First-principles data

CuPdNiIn (F-43m) by PBEsol -> density of states within about 0.2 eV of the Fermi energy 0.545 states/eV per atom, ⟨vF⟩ 5.907 10⁵ m/s
ZrTaSe4, 2D sheet by LDA -> density of states within about 0.2 eV of the Fermi energy 0.363 states/eV per atom
ordered CaSn0.5Ge0.5F4 (No. 99) by mBJ -> calculated Eg 4.6 eV
LuLaTe6, sheet, -0.75% biaxial strain in its plane by PBEsol (remark: doubtful) -> electron work function 5.0 eV
ordered ZnS0.5Se0.5 (No. 156), biaxially strained by -4.5% in the (0001) plane by PBE (remark: doubtful) -> low-frequency dielectric constant 9
BaNb3O6 (No. 160), ε_[0001] = -0.5%, uniaxial by PBEsol -> density of states within about 0.2 eV of the Fermi energy 0.340 states/eV per atom, ΔE vs. the undeformed cell 0.398 meV per atom, uniaxial stress σ (positive in tension) -1.936 GPa
RePtS2Te2 (No. 44) by rSCAN -> density of states within about 0.4 eV of the Fermi energy 0.433 states/eV per atom
Ge2HfN4 (No. 160) by PET-OMat-S (machine-learned potential) -> atomic volume 12 A^3/atom
ZrTiN2 (C2/m) by PBE -> formation enthalpy -1.7 eV/atom
ordered Sn0.25Ge0.25Si0.5O2 (No. 5) by MACE-MPA-0 (machine-learned potential) -> bulk modulus 18 GPa
YScN2 (No. 141) by LAK -> hole effective mass (harmonic mean over directions) 0.392 m_0
ordered Hf0.5Zr0.5Mo2N3 (No. 146), biaxially strained by +1.6% in the (0001) plane by PBE -> density of states within about 0.4 eV of the Fermi energy 0.458 states/eV per atom, ΔE vs. the undeformed cell 9.517 meV per atom, average in-plane stress (tensile positive) 8.759 GPa